First-principles data

crystal	theory	remark	reaction energy for separately adsorbed reactants and products [eV]
H-transfer step from adsorbed CH₃CH₂C(O)CHCHCHC to the Ru(0001) surface, CH₃CH₂C(O)CHCHCHC* → CH₃CH₂C(O)CHCCHC* + H*	RPBE//rev-vdW-DF2	not checked against measurements	-0.18